{"compound": "Cu2SiTe3", "space_group": "Cmc21, #36", "system": "temperature: 300", "method": "derived from AMSET without the carriers' screening of phonons (r2SCAN's bands fitted to HSE06's, with spin-orbit coupling), and from the phonons' Boltzmann equation (r2SCAN+rVV10)", "peak p-type ZT at 600 K with the lattice thermal conductivity scaled from 300 K": 0.5}
{"compound": "Li-Ti-Pd-In compound LiTiPdIn", "space_group": "F-43m, #216", "system": "temperature: 600, bands: hse06, carriers: holes, doping: 19", "method": "derived from AMSET without the carriers' screening of phonons (r2SCAN's bands fitted to HSE06's, with spin-orbit coupling), and from the phonons' Boltzmann equation (r2SCAN)", "peak p-type ZT at 600 K with the lattice thermal conductivity scaled from 300 K": 1.02}
{"compound": "zinc tungsten oxide Zn2WO4", "space_group": "C2/c, #15", "method": "derived from AMSET without the carriers' screening of phonons (r2SCAN's bands fitted to HSE06's, with spin-orbit coupling), and from the phonons' Boltzmann equation (r2SCAN+U)", "peak p-type ZT at 600 K with the lattice thermal conductivity scaled from 300 K": 0.23}
{"compound": "Li-Zr-Pd-In compound LiZrPdIn", "space_group": "F-43m, #216", "system": "temperature: 600, bands: hse06, carriers: holes, doping: 19", "method": "derived from AMSET without the carriers' screening of phonons (r2SCAN's bands fitted to HSE06's, with spin-orbit coupling), and from the phonons' Boltzmann equation (r2SCAN)", "peak p-type ZT at 600 K with the lattice thermal conductivity scaled from 300 K": 0.84}